Computed values

free-standing (111) slab of polar orthorhombic (Pca21) ZrO2 with 6 cation layers, P along c, +P face capped with 1 OH⁻ and −P face with 1 H⁺, 2 Gd substituting Zr plus 1 O vacancy per 46 Å² cell, dopants in the top cation layer of the −P face by PBEsol on r2SCAN+rVV10 geometries (remark: not checked against measurements; includes a lasting rearrangement of the host) => ΔE_sol (host + bixbyite Gd2O3 → doped host + monoclinic ZrO2) -0.488 eV per Gd
a free-standing (101) film of 6 cation layers cut from tetragonal (P42/nmc) HfO2, indexed on a 3.6 × 3.6 × 5.2 Å cell, with 2 H2O taken up on each face, doped with 2 Gd for Hf and 1 O vacancy per 45 Å² cell, dopants in the middle layers by one-shot HSE06 on r2SCAN+rVV10 orbitals and geometries (remark: not checked against measurements; the doped film is only metastable) => ΔE_sol (host + bixbyite Gd2O3 → doped host + monoclinic HfO2) -0.431 eV per Gd
free-standing Hf0.5Zr0.5O2 slab (parent phase: monoclinic P21/c, orientation: (-111), cation layers: 6), Hf and Zr in alternate planes, with 2 H2O taken up on each face, doped with 2 Gd for Hf and 1 O vacancy per 44 Å² cell, dopants in the middle layers by r2SCAN on r2SCAN+rVV10 geometries (remark: not checked against measurements) => ΔE_sol (host + bixbyite Gd2O3 → doped host + monoclinic HfO2) 0.753 eV per Gd